First-principles data

Li2Ca3S4 (lithium calcium sulfide) [C2/c, monoclinic] / DFT-HSE06 / theoretical minimum direct energy gap 4.43 eV
V2WO8 (vanadium tungsten oxide) [Cm, monoclinic] / DFT-r2SCAN / theoretical E_gap 1.62 eV